Calculated properties

| Formula | Space group | System | Functional | Remark | Result |
|---|---|---|---|---|---|
| ordered Ge<sub>0.25</sub>Si<sub>0.75</sub> | P-4m2 | - | SCAN+rVV10 | - | cell volume per atom 20.4 Å³ per atom |
| PtTaNbTe<sub>6</sub> | Cm | (001) plane strained biaxially by -3% | vdW-DF-C09 | - | electronic DOS in a window of about ±0.2 eV centered on the Fermi energy 0.211 states/eV per atom |
| SrSc2O4 | C2/m | - | vdW-DF2 | doubtful: it includes the strain energy of another functional's geometry | heat of formation -3.54 eV atom⁻¹ |
| Ru3PtNi2 | Cmmm | - | WC | - | computed VBM–CBM gap 0.00 eV |